{"formula": "monoclinic TaIrTe4 (tantalum iridium telluride)", "sg": "Cm, monoclinic", "xc": "r2SCAN+rVV10", "formation energy [eV/atom]": -0.41}